Calculated properties

triclinic Mn3OF8 (P-1, #2); r²SCAN+U; magnetic polarization J 0.90 T
monoclinic BaSr2TeO6 (P2_1/c, #14); r2SCAN meta-GGA; average Bader charge of Ba 1.58 e; average Bader charge of Sr 1.63 e; average Bader charge of Te 3.39 e; average Bader charge of O -1.37 e
triclinic C16H14S2 (P-1, #2); r²SCAN+rVV10; average Bader charge of C -0.04 e; average Bader charge of H 0.04 e; average Bader charge of S 0.01 e
Y3Pd12In (P4/mmm); r2SCAN meta-GGA; ω_p 3.50 eV; root-mean-square Fermi velocity 3.93 ×10⁵ m/s; resistivity–mean free path product (ρλ) 18.7 ×10⁻¹⁶ Ω m²; ω_p,min 2.81 eV; maximum plasma frequency 3.80 eV; resistivity scaling figure of merit ρλ for the best axis 16.3 ×10⁻¹⁶ Ω m²
monoclinic Nb2VW8 (C2/m, #12); r2SCAN meta-GGA; maximum ρλ over the transport axes 12.1 ×10⁻¹⁶ Ω m²
tetragonal HfTi2InC (P4/mmm, #123); r2SCAN meta-GGA; average Bader charge of Hf 1.38 e; average Bader charge of Ti 1.26 e; average Bader charge of In -1.51 e; average Bader charge of C -2.38 e
Na2PmAcSe4 (P2/m); r²SCAN+rVV10; volume 28.3 Å³ per atom
tetragonal LaSnOTe2 (P4/nmm, #129); r²SCAN+rVV10; interband ε_2 at 0.5 eV 1.7; interband ε_2 at 0.75 eV 1.9; interband ε_2 at 1 eV 5.6; interband ε_2 at 1.25 eV 4.7; interband ε_2 at 1.5 eV 3.0; interband ε_2 at 2 eV 5.7
orthorhombic C2H2Cl2N2PbS2 (P2_12_12_1, #19); r²SCAN+rVV10; pressure derivative of the band gap -153 meV/GPa; calculated ∂E_g/∂(ln V) 2.92 eV; bulk modulus under hydrostatic loading 19.2 GPa
Cs2MgS2 (Ibam); r²SCAN + SOC; spin-splitting energy ΔE (VB) 0.00 meV; valence-band spin-splitting strength α_v 0.00 eV Å; spin splitting of the conduction band 0.00 meV; linear spin-splitting coefficient of the conduction band 0.00 eV Å
Tl4Nb2O7 (P-3m1); HSE06 hybrid DFT; calculated bandgap energy 3.04 eV
orthorhombic CsKS3 (Cmc2_1, #36); r²SCAN+rVV10; average electron effective mass 0.75 mₑ
monoclinic Rb2SrCeO4 (P2/m, #10); r²SCAN shifted to the HSE06 gap; photon energy at which the direct absorption coefficient reaches 1 μm⁻¹ 4.37 eV; calculated absorption threshold measured from the band-gap energy 0.31 eV; photon energy at which the direct absorption coefficient reaches 10 μm⁻¹ 4.72 eV; α at 589 nm (direct transitions only) 0.00 per μm; photovoltaic efficiency limit of a 0.5 μm film from direct optical transitions 0.0 %
Ca3Ga2N4 (C2/c); r2SCAN meta-GGA; bulk elastic modulus 117 GPa
orthorhombic IrPdZnIn (Pmmm, #47); r2SCAN meta-GGA; real dielectric function ε_1(633 nm) -3.4; Im(ε) at 633 nm 19
hexagonal InTaS2 (P6_3/mmc, #194); r2SCAN meta-GGA; L* (CIELAB colour) 65; color coordinate a* 7; yellowness (b*) 7; colour coordinate C* (CIELAB) 10
orthorhombic CaLa2Ni (Cmcm, #63); r2SCAN meta-GGA; E_f -0.10 eV/atom
triclinic CuSe4S2Br2 (P-1, #2); r²SCAN+rVV10; 3d orbital population per Cu atom (occupied states) 9.5; occupied Cu 3d band centre relative to the VBM -2.54 eV; 4p orbital population per Se atom (occupied states) 4.0; 3p orbital population per S atom (occupied states) 4.2; 4p orbital population per Br atom (occupied states) 5.5; occupied Br 4p band centre relative to the VBM -2.23 eV
rhombohedral CsOsCl6 (R-3m, #166); r²SCAN+rVV10; average Bader charge of Cs 0.89 e; average Bader charge of Os 1.74 e; average Bader charge of Cl -0.44 e
monoclinic BaSrAg (C2/m, #12); r2SCAN meta-GGA; E_f -0.18 eV/atom
cubic Ba2B12H12 (Fm-3, #202); r2SCAN meta-GGA; L* (CIELAB colour) 33; color coordinate a* -3; yellowness (b*) 11; colour coordinate C* (CIELAB) 11
rhombohedral Rb2CaHf3O8 (R3m, #160); r2SCAN meta-GGA; E_f -3.22 eV/atom
orthorhombic Rb5LaO4 (Pmmn, #59); r²SCAN+rVV10 shifted to the HSE06 gap; photon energy at which the direct absorption coefficient reaches 1 μm⁻¹ 3.82 eV; calculated absorption threshold measured from the band-gap energy 1.02 eV; photon energy at which the direct absorption coefficient reaches 10 μm⁻¹ 4.43 eV; α at 589 nm (direct transitions only) 0.00 per μm; photovoltaic efficiency limit of a 0.5 μm film from direct optical transitions 1.1 %
BaPtZn2 (Cmcm); r2SCAN meta-GGA; interband ε_2 at 3 eV 7.6; interband ε_2 at 5 eV 3.7